Simulation summary

When a vacancy of Be next to a vacancy of O in wurtzite BeO in P63mc (charge -2, atom: O with 3 Be at 1.54 to 1.55 Å, 1.8 Å from the defect) is calculated with DFT-r2SCAN (remark: leaves out electrons in basins with no nucleus), the ground-state Bader charge of O is -1.69 e and the shift in the QTAIM atomic charge of O from its value in the defect-free crystal is 0.03 e.

We ran HSE06 at r²SCAN's lattice on a nearest-neighbor H_i–H_i pair in ordered Hf0.5Zr0.5O2 in Pc (C1-symmetric defect in the 0 charge state, polar orthorhombic host with alternating hafnium and zirconium (001) planes) and found that its H-H bond distance at the defect site is 0.745 Å.

We ran HSE06 ΔSCF on r²SCAN+rVV10 geometries on an O atom (bonded to Mo) of intact adsorbed MoOCl4 on silanol-terminated α-quartz SiO2(0001) slab (geminal SiOH: 9.7 nm⁻²) (coverage = 0.70/nm2) (remark: its lab check passed, but had no case like this; less sure, as electrons probably drifted into a level that the hole pulls down) and found that its oxygen 1s ionisation energy referred to the adsorbate-free surface's vacuum level after calibration against a single measured line is 538.29 eV and its XPS chemical shift of O 1s from the substrate component is 0.31 eV.

When the gas-phase reaction WF6 + Si(OOH)(OSiH3)3 → W(OOSi(OSiH3)3)F5 + HF (second reactant: a molecular model of a hydroperoxide; surface modeled: silica) is calculated with r²SCAN-D4//ωB97X-D3(BJ) (remark: not checked against measurements), the ΔrH(298 K) is 24.5 kJ/mol.